According to r²SCAN+rVV10 with HSE06 band edges, zinc-blende BeTe(110) grown on hexagonal ZnO(11-20) has a valence offset (film less substrate) of 2.28 eV and a conduction offset (film less substrate) of 2.14 eV.